First-principles data

1. Hf3NbAl2 (11-20) surface (P-3m1), 9.5 Å thick film: DFT-r2SCAN mean nearest-neighbour distance 2.811 Å, slab thickness d between the centres of the outermost atoms 7.328 Å, minimum nearest-neighbour distance 2.775 Å
2. Sc2PdCu2, (110) slab, about 12 Å thick, orientation given in the ordered crystal's axes, with gold in place of the outermost copper: DFT-PBEsol mean nearest-neighbour distance 2.680 Å, geometric thickness (center to center of the outermost atoms) 9.577 Å, distance from a substituted site to the nearest host atom in the film 2.684 Å
3. PbCO2Cl (110) surface (C2/m), 16.6 Å thick film: DFT-HSE06 mean nearest-neighbour distance 1.781 Å, slab thickness d between the centres of the outermost atoms 15.54 Å, minimum nearest-neighbour distance 1.239 Å
4. AuCoS2 (10-10) surface (R-3m), 5.7 Å thick film: DFT-r2SCAN mean nearest-neighbour distance 2.200 Å, slab thickness d between the centres of the outermost atoms 5.646 Å, minimum nearest-neighbour distance 2.075 Å
5. Ga3Al2As3Sb2 (010) surface (Cm), 4.1 Å thick film: DFT-HSE06 mean nearest-neighbour distance 2.444 Å, slab thickness d between the centres of the outermost atoms 3.067 Å, minimum nearest-neighbour distance 2.390 Å
6. La3Bi2Se (10-10) surface (P-3m1), 3.9 Å thick film: DFT-PBEsol mean nearest-neighbour distance 2.984 Å, slab thickness d between the centres of the outermost atoms 2.202 Å, minimum nearest-neighbour distance 2.898 Å
7. BaPt4Si4 (100) surface (I4/m), 8.4 Å thick film: DFT-r2SCAN mean nearest-neighbour distance 2.460 Å, slab thickness d between the centres of the outermost atoms 6.987 Å, minimum nearest-neighbour distance 2.335 Å
8. Ca2Pt2Pd2P3 (100) surface (I-4m2), 6.1 Å thick film: DFT-PBEsol mean nearest-neighbour distance 2.453 Å, slab thickness d between the centres of the outermost atoms 4.385 Å, minimum nearest-neighbour distance 2.229 Å
9. NaP (sodium monophosphide) (P2_12_12_1), (001) facet, 10.0 Å thick film: DFT-HSE06 mean nearest-neighbour distance 2.554 Å, slab thickness d between the centres of the outermost atoms 9.123 Å, minimum nearest-neighbour distance 2.230 Å
10. B2PSb (R3m), (11-20) surface, 6.9 Å film: DFT-r2SCAN mean nearest-neighbour distance 2.033 Å, slab thickness d between the centres of the outermost atoms 6.172 Å, minimum nearest-neighbour distance 1.895 Å
11. Ti2Nb (001) surface (I4/mmm), 17.5 Å thick film: DFT-r2SCAN mean nearest-neighbour distance 2.804 Å, slab thickness d between the centres of the outermost atoms 16.00 Å, minimum nearest-neighbour distance 2.784 Å
12. CrWN2 (R3m), (11-20) surface, 8.5 Å film: DFT-r2SCAN (remark: not the ground state) mean nearest-neighbour distance 2.040 Å, slab thickness d between the centres of the outermost atoms 7.691 Å, minimum nearest-neighbour distance 1.938 Å
13. AgCuNiSn (Ama2), (010) surface, 8.9 Å film: DFT-r2SCAN mean nearest-neighbour distance 2.559 Å, slab thickness d between the centres of the outermost atoms 7.534 Å, minimum nearest-neighbour distance 2.503 Å
14. CaNiGa2 (110) surface (Cmcm), 11.2 Å thick film: DFT-r2SCAN mean nearest-neighbour distance 2.509 Å, slab thickness d between the centres of the outermost atoms 9.793 Å, minimum nearest-neighbour distance 2.330 Å
15. LaRuIrB2 (100) surface (I-4m2), 7.8 Å thick film: DFT-r2SCAN mean nearest-neighbour distance 2.225 Å, slab thickness d between the centres of the outermost atoms 6.169 Å, minimum nearest-neighbour distance 2.034 Å
16. Ba3Ga2Si4 (001) surface (C2/m), 8.8 Å thick film: DFT-r2SCAN mean nearest-neighbour distance 2.757 Å, slab thickness d between the centres of the outermost atoms 6.718 Å, minimum nearest-neighbour distance 2.431 Å
17. MnP-type palladium monosilicide (110) surface (Pnma), 8.7 Å thick film: DFT-r2SCAN mean nearest-neighbour distance 2.372 Å, slab thickness d between the centres of the outermost atoms 7.771 Å, minimum nearest-neighbour distance 2.289 Å
18. Fe3GeTe2 (iron germanium telluride) (P6_3/mmc), 2D sheet, 1L: r2SCAN+D3(BJ) mean nearest-neighbour distance 2.457 Å, geometric thickness (center to center of the outermost atoms) 5.231 Å, a-axis length 4.033 Å
19. CoSn4 (110) surface (I4_1/acd), 4.3 Å thick film: DFT-PBEsol mean nearest-neighbour distance 2.533 Å, slab thickness d between the centres of the outermost atoms 3.785 Å, minimum nearest-neighbour distance 2.482 Å
20. Li2O (Pnma), (010) surface, 7.7 Å film: DFT-HSE06 mean nearest-neighbour distance 1.865 Å, slab thickness d between the centres of the outermost atoms 7.025 Å, minimum nearest-neighbour distance 1.795 Å
21. BaGa4 (I4/mmm), (100) surface, 9.1 Å film: DFT-r2SCAN mean nearest-neighbour distance 2.806 Å, slab thickness d between the centres of the outermost atoms 7.201 Å, minimum nearest-neighbour distance 2.617 Å
22. TaW6 (I4/mmm), (100) surface, 7.9 Å film: DFT-r2SCAN mean nearest-neighbour distance 2.653 Å, slab thickness d between the centres of the outermost atoms 6.212 Å, minimum nearest-neighbour distance 2.577 Å
23. Re2SSe3 (P-1), 2D sheet, 3-layer slab: HSE06+D3 mean nearest-neighbour distance 2.403 Å, geometric thickness (center to center of the outermost atoms) 16.24 Å, average spacing between adjacent layers 6.402 Å
24. MgZnSSe (10-10) surface (P6_3mc), 3.5 Å thick film: DFT-HSE06 mean nearest-neighbour distance 2.309 Å, slab thickness d between the centres of the outermost atoms 2.578 Å, minimum nearest-neighbour distance 2.246 Å
25. PbSn4S5 (I4), (100) surface, 9.1 Å film: DFT-HSE06 mean nearest-neighbour distance 2.612 Å, slab thickness d between the centres of the outermost atoms 8.431 Å, minimum nearest-neighbour distance 2.528 Å
26. Y2ScRh3 (010) surface (Cmmm), 14.1 Å thick film: DFT-r2SCAN mean nearest-neighbour distance 2.798 Å, slab thickness d between the centres of the outermost atoms 11.89 Å, minimum nearest-neighbour distance 2.629 Å
27. RuPt (110) surface (P4/nmm), 7.6 Å thick film: DFT-r2SCAN mean nearest-neighbour distance 2.586 Å, slab thickness d between the centres of the outermost atoms 5.716 Å, minimum nearest-neighbour distance 2.498 Å
28. SrMg2P2 (P-3m1), (11-20) surface, 12.8 Å film: DFT-HSE06 mean nearest-neighbour distance 2.655 Å, slab thickness d between the centres of the outermost atoms 10.73 Å, minimum nearest-neighbour distance 2.520 Å
29. Hf6NiSe2 (P-62m), (10-10) surface, 6.3 Å film: DFT-r2SCAN mean nearest-neighbour distance 2.700 Å, slab thickness d between the centres of the outermost atoms 4.745 Å, minimum nearest-neighbour distance 2.541 Å
30. MgLaNiAl, (110) film, about 8 Å thick (on the ordered crystal's own axes), with Ga for the outermost Al: DFT-PBEsol mean nearest-neighbour distance 2.527 Å, geometric thickness (center to center of the outermost atoms) 6.883 Å, distance from a substituted site to the nearest host atom in the film 2.420 Å
31. Sc2NiIn (110) surface (P4/mmm), 11.2 Å thick film: DFT-r2SCAN mean nearest-neighbour distance 2.731 Å, slab thickness d between the centres of the outermost atoms 9.299 Å, minimum nearest-neighbour distance 2.473 Å
32. MoCo2Al (110) surface (Fm-3m), 4.1 Å thick film: DFT-r2SCAN mean nearest-neighbour distance 2.383 Å, slab thickness d between the centres of the outermost atoms 2.311 Å, minimum nearest-neighbour distance 2.353 Å